| Formula | Space group | Case | Theory | Remark | Work function φ [eV] | measured |
|---|---|---|---|---|---|---|
| UPt | R-3m | (11-20) surface, 7.1 Å film | LDA | - | 3.93 | - |
| (100) PdCo<sub>2</sub>Ge<sub>2</sub> surface | #127 | film 6.8 angstroms in thickness | r2SCAN | - | 4.78 | - |
| B20 NiSi | P213 | (001) surface, 6.7 Å film | optPBE-vdW | - | 4.81 | NiSi (Pnma): work function 4.84 eV (approximate value) |
| MnRhCoGa | F-43m | (110) surface, 6.2 Å film | PBEsol | - | 4.66 | - |
| MoCr | Fd-3m | (311) surface, 3.6 Å film | mBEEF | doubtful | 4.12 | - |
| CrIrNi | P21/m | (010) surface, 4.2 Å film | HSE06 | - | 5.11 | - |
| (101) Hf<sub>4</sub>InSn surface | #124 | film 8.6 angstroms in thickness | PBEsol | - | 3.90 | - |
| (110) Rh<sub>5</sub>Cu surface | #123 | film 5.7 angstroms in thickness | HSE06 | - | 4.95 | - |